Simulation summary

When a Si atom (bonded to 4 Si at 2.39 to 2.56 Å; 1.4 Å from the defect's centre; 1.0 Å into the Si from the interface) at an O vacancy (charge 0; 0.2 Å into the amorphous SiO2 from the interface) in a stack of SiO₂/Si(001) stack (structure 2) is calculated with HSE06 ΔSCF (remark: atoms' shifts narrowly missed their lab check; one small model of the interface; the frozen core made Si's shifts 12% too large in test molecules), the core-level Si 2p binding-energy shift (relative to the mean line inside the Si without the defect) is 0.51 eV.

When a Si atom (bonded to 2 N at 1.63 to 1.76 Å and 2 O at 1.67 to 1.68 Å; 1.6 Å from the defect's centre; 2.8 Å into the amorphous Si4O5N2 from the interface) at an N dangling bond (backed by two Si) (charge -1; 3.8 Å into the amorphous Si4O5N2 from the interface) in a stack of Si4O5N2 on Si(001) is calculated with HSE06 ΔSCF (remark: atoms' shifts narrowly missed their lab check; one small model of the interface; the frozen core made Si's shifts 12% too large in test molecules), the core-level Si 2p binding-energy shift (relative to the same atom without the defect) is -1.67 eV.